r²SCAN run on HfRuGa5 (P4/mmm), neutral Ru-on-Ga antisite (11-fold site), 28-atom cell finished: density of states N(E) averaged over approximately E_F ± 0.4 eV = 0.414 states/eV per atom
rev-vdW-DF2 run on tetragonal Zr2PdAl (P4/mmm), substitutional hafnium on the zirconium site, 1 in 16 finished: density of states N(E) averaged over approximately E_F ± 0.4 eV = 0.758 states/eV per atom